DFT results

When Co4ZrLuB4 in P4/mmm is calculated with DFT (r2SCAN), the average volume per atom is 10.6 Å³/atom. When DyB3O6 in P1 is calculated with r²SCAN+rVV10, harmonic, the lowest zone-center optical phonon frequency from r2SCAN (imaginary modes shown as negative) is 110 cm-1, the r2SCAN wavenumber of the highest optical mode at Γ excluding the non-analytical term is 1473 cm-1, the lowest cell-doubling phonon frequency (r2SCAN, negative if imaginary) is 24 cm-1, the largest-magnitude imaginary frequency in the r2SCAN phonon spectrum (shown as negative, 0 if none) is 0 cm-1, the ω_max (r2SCAN) is 1555 cm-1 and the mean vibrational frequency from the r²SCAN functional is 621 cm-1.